Simulation summary

## wurtzite ZnO (space group P63mc), S on O's site next to interstitial H
HSE06 results
remark: the host may rearrange around S_O(+2)
binding energy of the complex for Fermi level at the valence band maximum (positive = bound): -0.07 eV

## rutile GeO2 (space group P4_2/mnm, tetragonal), Ga atom occupying a Ge lattice site paired with a F atom occupying an O lattice site (Ga_Ge–F_O)
PBE0 results
binding energy of the complex for (F_O–Ga_Ge)× from F_O• + Ga_Ge′ (positive = bound): 0.70 eV